[finite-field PBEsol] hydroxylated (101) face of α-cristobalite SiO2 with 4.9 OH nm⁻² present as single silanols, those unreacted O-H bonds that were held in place (5 per cell) around the step O-Mo(NMe2)3* → O-MoH(NMe2)2* + MeN=CH2 (earlier: Mo(NMe2)4 binds at O-H and loses NMe2 as HNMe2), lateral cell size 1.6 nm² (remark: not checked against measurements; the product may have lower forms; each bond is taken as a local mode): total IR int. of their str. modes (after step, out-of-plane E-field) = 24 km/mol
[r²SCAN] C on Si's site near the interface of SiO2 on 4H-SiC(1-100), 0.3 Å into the 4H-SiC from interface 2, at a site bonded to 3 C + 1 O (remark: one site in one model; includes a wider rearrangement of the stack; the same calculation in HSE06 missed its lab check): effective electron correlation energy, U_eff, of the defect in charge state +1 = -0.63 eV
[HISS] oxygen-vacancy–nitrogen complex near the interface of an amorphous Al2O3 film on amorphous In3GaZn2O8, within non-crystalline In3GaZn2O8, 2.6 Å from interface no. 1 (remark: one site in one model; the defect moves or rebonds away from this site; includes a wider rearrangement of the stack; an unsure charge correction; the same calculation in HSE06 missed its lab check): ε(+5/+4) − E_VBM, a-In3GaZn2O8 = 1.96 eV
[r²SCAN] amorphous Ga-Zn oxide (Ga:Zn = 1:2), Zn atom (bonded to 4 O; 2.09 Å from the defect) at an O vacancy (charge +2; the missing O was bonded to 2 Ga and 2 Zn; nearest metals Zn at 2.1 Å, Ga at 2.2 Å, Ga at 2.5 Å, Zn at 2.6 Å and Zn at 3.1 Å) (remark: such values missed their lab check; a learned potential made the glass; includes a lasting rearrangement of the glass; the sign means little, as η is near 1): C_Q(⁶⁷Zn) = -17.1 MHz, electric-field-gradient (EFG) asymmetry η = 0.93
[optB88-vdW//rev-vdW-DF2] N2H4* → NH2NH* + H* on Mo(110) precovered with 1.8 CH2CHCHCH2/nm², slab cell with a surface area of 1.12 nm² (remark: the same calculation in rev-vdW-DF2 missed its lab check on clean surfaces' barriers; the layer has a lower arrangement that the search missed; any barrier to entering the layer is left out): transition-state energy referenced to the vapour-phase reactant = -0.86 eV
[r²SCAN] amorphous phase of In-Ga-Zn-O with 3:1:2 cation stoichiometry, O atom (bonded to 2 In, 1 Ga and 1 Zn; 3.21 Å from the defect) at interstitial H (charge -1; as a hydroxyl; nearest metals Zn at 2.6 Å, In at 2.8 Å, Ga at 2.8 Å, In at 2.8 Å and Zn at 2.9 Å) (remark: such values missed their lab check; a learned potential made the glass; it may ionize in a larger cell; metals trap two of the electrons, and in HSE06 such forms are almost never as stable as charge +1): C_Q(¹⁷O) = 3.64 MHz, electric-field-gradient (EFG) asymmetry η = 0.36
[r2SCAN on r2SCAN+rVV10 geometries] bare (110) face of GaAs, surface As atom (bonded to 3 Ga, and to W of the adsorbate; 0.3 Å below the adsorbate-free surface's top heavy atom) beside the adsorbed product of the step WF6 → WF5* + F*, coverage = 0.74/nm2 (remark: the product may have lower forms): ground-state Bader charge of As = -0.74 e
[PBE0-D3(BJ)//ωB97X-D3(BJ)] the gas-phase oxidative addition Ir(Me-amd)(CO) + CH4 → IrH(Me-amd)(CH3)(CO), Me-amd: N,N'-dimethylacetamidinate (remark: the same calculation in ωB97M-V missed its lab check on transition metals' reaction enthalpies): ΔrH(298 K) = -98.5 kJ/mol
[r²SCAN] amorphous In-Ga-Zn oxide (In:Ga:Zn = 2:1:3), O atom (bonded to 3 In and 1 Ga; 2.98 Å from the defect) at interstitial H (charge -1; as H on metal; nearest metals Zn at 1.6 Å, In at 1.9 Å, In at 3.1 Å, In at 3.3 Å and Zn at 3.5 Å) (remark: such values missed their lab check; a learned potential made the glass; usually not the lowest form at this charge): C_Q(¹⁷O) = 3.34 MHz, electric-field-gradient (EFG) asymmetry η = 0.57
[r²SCAN] polar orthorhombic (Pca21) ZrO2 with Y on 6.25% of the cation sites and V on 6.25% of the cation sites, zero stress, single Zr28Y2V2O64 SQS, single domain, axis 1 ∥ long axis, axis 3 ∥ P (fluorite reference) (remark: not checked against measurements; the polar phase is strongly distorted; functionals disagree widely): d33,f of a substrate-clamped film along the c axis = -6.28 pm/V
[DD-PBE0 on HSE06 geometries] alpha-Al2O3 in R-3c, C on O's site next to Si on Al's site, charge 0, spin 1/2, about C1 symmetry, nucleus: Si with 5 O at 1.79 to 1.99 Å and 1 C at 1.80 Å, part of the defect, 1.8 Å from the atom with the most spin (remark: the isotropic part lacks core polarization): ²⁹Si a_iso = 45.9 MHz, A_dip(²⁹Si) (A∥ = A_iso + 2A_dip) = -1.94 MHz
[rev-vdW-DF2] rutile SnO2, clean (110) surface, ordered monolayer of the phosphonic acid C6H2F5O3P (R-PO(OH)2 → RPO3H* + H*, R = pentafluorophenyl, H* on a surface anion), packing density 1.86 molecules/nm², 2 per supercell (remark: this kind of calculation missed its lab check; sensitive to the slab's thickness; such tilts were far too large; protons moved, so the layer isn't quite the equation's product): average tail tilt angle from the surface normal = 41 °
[r2SCAN+rVV10 on r2SCAN geometries] single interstitial Co atom in a-LaAlO3, EF = E_CBM − Eg/2 (remark: not checked against measurements; a learned potential made the glass): q of the most stable charge state = 2 e
[r2SCAN+rVV10] otherwise H-covered 4H-SiC(0001) with bilayer steps, reaction SiH2Cl* + H* → SiH2* + HCl(g) (elimination from an adsorbed fragment; the group's Cl leaves with the other site's H, and its Si atom bonds to that site) at an atom of a step's edge and a top atom bonded to it (C-SiH2Cl and Si-H), 2.62 nm² cell (remark: the reference surface relaxed to a lower form): zero-point vibrational energy correction to the barrier height = -0.15 eV, change in zero-point energy on reaction to the separated products = -0.13 eV
[HSE06 + one-dimensional multiphonon theory] monoclinic ZrO2 in P2_1/c, point defect N_i, M_tot = 0 μ_B at q = -1, M_tot = 1 μ_B at q = -2 (remark: a lower electronic state was found; one charge is never the lowest (negative U); one vibration describes it poorly; the host also self-traps holes; other routes probably dominate; such values missed their lab check badly, and real capture can be far faster): direct NMP hole capture cross section, 300 K, charge state -2 = 1e-21 cm², direct NMP hole capture cross section, 150 K, charge state -2 = 4.6e-22 cm², direct NMP hole capture cross section, 450 K, charge state -2 = 3.4e-21 cm², nonradiative hole capture coefficient at 300 K, direct multiphonon emission, for a centre initially in charge state -2 = 6.7e-15 cm³/s, Ea of the hole-capture cross-section σp(T) around 300 K (initial charge state q = -2) = 0.06 eV
[G0W0@ωB97X-D3(BJ)//ωB97X-D3(BJ)] gaseous SO2, name: sulfur dioxide (remark: not checked against measurements): electron binding energy of occupied level 7, numbered downward from the highest with degenerate levels taken together = 20.9 eV, electron binding energy of occupied level 8, numbered downward from the highest with degenerate levels taken together = 32.4 eV, electron binding energy of occupied level 9, numbered downward from the highest with degenerate levels taken together = 35.1 eV
[r²SCAN] amorphous In-Ga-Zn oxide (In:Ga:Zn = 3:1:1), O atom (bonded to 2 In and 2 Zn at 1.89 to 2.21 Å), defect-free, quenched sample 6 (remark: such values missed their lab check; a learned potential made the glass): C_Q(¹⁷O) = 1.60 MHz, electric-field-gradient (EFG) asymmetry η = 0.77
[optB88-vdW//rev-vdW-DF2] transfer of one hydrogen atom from SiH3N(CH3)2* to the surface, leaving SiH2N(CH3)2*, on CoSi(100) (Co/Si-terminated, 3.4 preadsorbed CO/nm²), simulation cell of 1.17 nm² in the surface plane (remark: the same calculation in rev-vdW-DF2 missed its lab check on clean surfaces' barriers): transition-state energy referenced to the vapour-phase reactant = -2.07 eV
[harmonic transition-state theory on RPBE//rev-vdW-DF2] CCHCHC(O)CCHCHC* dissociation into CCHCHCCO* and CHCHC* on Pt(111): log10 of the forward rate constant in s⁻¹ at 200 °C = 3.8, log10 of the forward rate constant in s⁻¹ at 300 °C = 5.6, log10 of the forward rate constant in s⁻¹ at 400 °C = 7.0, 300 °C reverse rate constant per site at unit coverages, log10(k/s⁻¹) = 1.4
[DD-RSH-CAM] MgZnSe2 in P-4m2, point defect P_Se, alloy with an ordered atomic arrangement (remark: a charge may not be stable; this method missed its lab check): transition level ε(+3/+2) measured from the VBM = 0.51 eV, transition level ε(+3/+2) measured down from the CBM = 3.24 eV, transition level ε(+2/+1) measured from the VBM = 0.57 eV, transition level ε(+2/+1) measured down from the CBM = 3.18 eV, transition level ε(+1/0) measured from the VBM = 0.80 eV, transition level ε(+1/0) measured down from the CBM = 2.95 eV
[r²SCAN] Re in P6_3/mmc, free-standing [10-10] nanowire (d = 0.56 nm), temperature 300 K, axial current flow, 8 atoms in the 1D unit cell (remark: not checked against measurements): conductance in the ballistic limit = 4.32 G₀, area-normalized ballistic conductance = 1.36 ×10¹⁵ S/m², ballistic conductance per area normalized to the bulk value = 1.22, bulk-normalized conductivity (CRTA, same τ as bulk) = 0.785
[r²SCAN] BN in F-43m, Ti on B's site, in its lowest form at each charge (remark: not checked against measurements): principal value of the isotropic elastic dipole tensor, P, for q = -1 and EF = E_VBM (positive = expansive) = 32.6 eV
[PBEsol ΔSCF on r2SCAN geometries] C in Fd-3m, point defect Na_C, charge -3, atom: C with 3 C at 1.46 Å and 1 Na at 1.89 Å, 1.9 Å from the defect (remark: such values missed their lab check; one k-point can split like atoms by about 0.3 eV): C 1s BE shift vs. pristine crystal = -5.87 eV
[binary-encounter-Bethe (BEB) theory on Hartree-Fock orbitals with an ωB97M-V threshold] gaseous Ru(acac)2(CO), name: bis(acetylacetonato)(carbonyl)ruthenium (remark: not checked against measurements): total ionization cross section at an incident electron energy of 8 eV = 0.102 Å²